Task: estimate the r2SCAN+rVV10 result for Re2MoTe6 [C2/m] (at 2 GPa).
Answer: mean atomic volume 24.0 Å³/atom

Q: What does N12 give for SrCoPdO$_{6}$ [P312]?
A: The mean atomic volume is 12.9 Å³/atom.

Task: estimate the PET-OMat-S (machine-learned potential) result for ScMnPb [Pnma].
Answer: lowest Γ-point phonon frequency excluding acoustic modes (imaginary reported as negative) 46.84 1/cm

Task: estimate the r2SCAN result for Au2InBi [P4/mmm] (-2.25% uniaxial strain along [100], other dimensions held).
Answer: density of states N(E) averaged over approximately E$_{F}$ ± 0.2 eV 0.402 states/eV per atom, Fermi velocity averaged over the Fermi surface 10.65 10⁵ m/s and applied uniaxial stress (σ > 0 for tension) -2.049 GPa

Task: estimate the PBEsol result for Mg$_{3}$GaSn$_{4}$ [Pmmm] (-0.5% biaxial strain in the (001) plane).
Answer: mean atomic volume 22.7 Å³/atom

Task: estimate the PBEsol result for GaInO3 [P2/m].
Answer: average distance from the In site to its 4 nearest neighbors 2.036 Å

Q: What does PET-OMAD-S (machine-learned potential) give for Cu$_{2}$HgPbS$_{2}$Te$_{2}$ [Fmm2] (remark: without LO-TO splitting)?
A: The highest phonon wavenumber at q = 0 (without LO–TO splitting) is 287 1/cm.

Measurements on Au (Fm-3m) find a bulk modulus of 165 GPa (typical value).
Q: What does WC give for face-centered cubic Au?
A: The bulk modulus is 166 GPa.